Computed values

crystal	symmetry	functional	volume [Å³ per atom]
IrPdO$_{4}$	Cmmm	PBEsol	11